Q: What does r2SCAN+D4 give for Cd<sub>7</sub>Se<sub>6</sub>Br<sub>2</sub> (space group P-4m2)?
A: The holes' least distance to the next band, among the states near their edge is 0.00 eV, the hole mass in the lightest direction is 0.71 mₑ, the hole mass in the heaviest direction is 18.46 mₑ, the holes' distance to the next band at their edge is 0.00 eV and the mean electron mass within the layers is 0.14 mₑ.